crystal & system & method & remark & binding energy of occupied level 2 (counted from the highest, with levels of like energy grouped) [eV] & binding energy of occupied level 3 (counted from the highest, with levels of like energy grouped) [eV] & binding energy of occupied level 4 (counted from the highest, with levels of like energy grouped) [eV] & binding energy of occupied level 5 (counted from the highest, with levels of like energy grouped) [eV] & binding energy of occupied level 6 (counted from the highest, with levels of like energy grouped) [eV] & binding energy of occupied level 7 (counted from the highest, with levels of like energy grouped) [eV] \\
\hline
gaseous GaH2(OtBu) & name: (tert-butoxo)dihydridogallium & G0W0@ωB97X-D3(BJ)//ωB97X-D3(BJ) & not checked against measurements & 11.5 & 12.5 & 12.8 & 13.2 & 14.0 & 14.7 \\
gaseous Al(OMe)3 & name: trimethoxoaluminium & G0W0@ωB97X-D3(BJ)//ωB97X-D3(BJ) & not checked against measurements & 11.3 & 11.4 & 15.0 & 15.2 & 15.5 & 16.0 \\